[DFT-r2SCAN] Sr3Ag2Al7 [R-3m], (01-12) surface, ending in AgAl2 over Sr: work function = 3.21 eV
[DFT-r2SCAN] Y1.75Gd0.25Ti2O7 [Fd-3m, no. 227], configurationally random alloy: mean sizes of spin moments in atomic spheres (Gd) = 6.83 μB
[r2SCAN+rVV10 with HSE06 band edges] spinel Er2MgSe4, Zr_Er, growth conditions most conducive to defect formation (remark: further charges may be stable): formation energy with Fermi level in mid gap = -0.31 eV
[DFT-HSE06] zinc-blende GaSb [F-43m], Ga on Sb's site next to a vacancy of Sb (remark: Ga_Sb–v_Sb(0) may not be converged; Ga_Sb–v_Sb can rearrange into a lower defect): net spin moment (charge 0) = 1 μB